DFT results

crystal	space group	case	theory	remark	result
orthorhombic NbTiSi4	F222	-	revPBE	-	calculated band-gap energy 0.00 eV
cubic Al3Rh	Pm-3m	-	DFT-PBE	without LO-TO splitting	highest Γ-point phonon frequency 356 cm-1
tetragonal ordered Ba0.5Sr0.5TiO3	P4mm	-1.2% uniaxial strain along [100]	PET-OMAD-S (machine-learned potential)	-	strain-induced change in total energy 1.379 meV atom⁻¹; stress along the uniaxial loading direction (positive for tension) -2.970 GPa
Cu3Al	Pmmn	+1% biaxial strain in the (010) plane	EAM (force field)	-	strain-induced change in total energy 1.748 meV atom⁻¹; mean in-plane normal stress in the tension-positive convention 2.288 GPa